First-principles data

Crystal	Space group	Case	Theory	Room-temperature resistivity [μΩ cm]
BaCuSi	P-6m2	-	r2SCAN	31
MgNb2Si2	P4/mbm	on the lattice of MgMo2Si2	r2SCAN	27
CuZn2Ga	Pmm2	-	r2SCAN	8
Hf2Ti2CN2	Imm2	-	PBEsol	37
BaIr2P2	I4/mmm	on the lattice of BaIr2As2	r2SCAN	47
Nb2HfC3	Immm	on the lattice of Nb2TiC3	r2SCAN	16
Ir2NiCuAl4	Cmmm	-	r2SCAN	9
TaW6	R-3m	-	r2SCAN	5